| Compound | Symmetry | Case | Functional | Remark | Result | experiment |
|---|---|---|---|---|---|---|
| rhombohedral Sc<sub>4</sub>InN<sub>5</sub> | #166 | V<sub>N</sub><sup>×</sup> (site 3 of 3), pure-element reservoirs, 30-atom supercell | PBEsol | - | energy of formation 3.7 eV | - |
| molybdite (MoO<sub>3</sub>) | - | nanosheet, 2-layer stack | RPBE | - | E<sub>vac</sub> − E<sub>CBM</sub> 6.6 eV | MoO3 (Pnma): electron affinity = 6.4 eV |
| orthorhombic PtSi | - | Ag<sub>Pt</sub>, Ag doping level: 6.25% | PBEsol | - | unit cell dimension a 5.602 Å; b 3.602 Å; lattice parameter c 5.942 Å; mean dopant–neighbour distance over the 10 closest atoms 2.696 Å; volumetric strain based on volume per atom 0.657 % | - |
| monoclinic In<sub>8</sub>SbPAs<sub>6</sub> | #8 | - | PBE | - | mixing enthalpy with respect to Cm In<sub>4</sub>PAs<sub>3</sub> and Cm In<sub>4</sub>SbAs<sub>3</sub> 4.522 meV atom⁻¹ | - |
| Nb4VSe8 | P63/mmc | S substituting for Se (3-fold site), 1 in 16 | PBEsol | - | substitutional energy -0.4 eV | - |
| tetragonal Li<sub>2</sub>GaPTe(110) | #123 | 7.6 Å thick layer | r2SCAN+D3(BJ) | - | work function 4.6 eV | - |
| tetragonal WGeSi | #107 | - | PBEsol | - | average DOS within approximately ±0.4 eV of the Fermi level 0.196 states/eV per atom | - |
| InAlO3 | R32 | Pb substituting for Al, 1 in 8 | PBEsol | - | total magnetic moment per cell 0.926 μ_B; highest spin magnetic moment among all atomic sites 0.212 μ_B | - |
| Fe2P-type Pt<sub>2</sub>Ge(10-10) | - | 17.6 Å thick layer | MACE-MPA-0 (machine-learned potential) | - | surface energy σ 1.2 J m⁻² | - |
| orthorhombic CdHg<sub>3</sub>I<sub>2</sub>Br<sub>6</sub> | #25 | - | PBE+D3(BJ) | - | harmonic average of the effective mass of holes over crystal directions 0.632 m_e; mixing enthalpy with respect to Pmm2 CdHg<sub>3</sub>I<sub>8</sub> and Pmm2 CdHg<sub>3</sub>Br<sub>8</sub> -3.525 meV atom⁻¹ | - |
| CoTi | Pm-3m | - | PBEsol | - | unit cell dimension a 2.933 Å; crystallographic density D<sub>x</sub> 7.026 g/cm^3; mean NN distance 2.540 Å; shortest interatomic distance 2.540 Å | a = 2.994 Å (bcc, 298 K) |
| Si5C | I-4m2 | (100) surface, 7.1 Å film, hydrogen-capped | LDA | doubtful: the gap is so narrow that the bands may be crossed or inverted | calculated lowest direct band-gap energy E<sub>dir</sub> 0.075 eV | - |
| monoclinic Ge<sub>2</sub>HfSi<sub>3</sub>N<sub>8</sub> | #6 | - | PBEsol | doubtful: the cell and its end members may not have kept one structure | mixing enthalpy with respect to P21/m GeSi<sub>2</sub>N<sub>4</sub> and P21/m GeHf<sub>2</sub>N<sub>4</sub> 89.07 meV atom⁻¹ | - |
| orthorhombic ZrTiSi<sub>4</sub>(110) | #22 | 6.4 Å thick layer | PBE | - | work function 4.0 eV | - |
| WMoTe<sub>2</sub>S<sub>2</sub> | - | nanosheet | PBE | - | E<sub>vac</sub> − E<sub>CBM</sub> 3.7 eV | - |
| CsI | - | thin (110)-oriented layer, film thickness ~11 Å | PBE | - | unit cell dimension a 5.558 Å; b 7.860 Å; mean NN distance 3.803 Å; distance between the outermost atomic planes 8.216 Å | - |